First-principles data

[transition-state theory on optB88-vdW//r2SCAN+rVV10 (no better than guessing on published processes)] clean Cu(111) compared with amorphous HfO2 with an OH density of 6.7 nm⁻², initial uptake of tetrakis(tert-butoxo)hafnium after the inhibitor bis(dimethylamino)dimethylsilane (100 Pa; a full layer wherever it stays), precursor pressure at the surface 10 Pa (remark: r2SCAN+rVV10 missed its lab check on sticking probabilities; first steps on ideal surfaces, not a film's selectivity; one patch of a glass that a learned potential made; the limits are for a further step that takes 1 s or no time; this approach missed its lab check on selectivity; uptake on HfO2 is rough): lower limit of log10 of the uptake-rate ratio Cu(111)/HfO2 at 150 °C = -0.5, lower limit of log10 of the uptake-rate ratio Cu(111)/HfO2 at 250 °C = 5.8, lower limit of log10 of the uptake-rate ratio Cu(111)/HfO2 at 350 °C = 3.0, orders of magnitude by which uptake on Cu(111) is faster than on HfO2 at 150 °C, upper limit = 9.6, orders of magnitude by which uptake on Cu(111) is faster than on HfO2 at 250 °C, upper limit = 8.8, orders of magnitude by which uptake on Cu(111) is faster than on HfO2 at 350 °C, upper limit = 7.4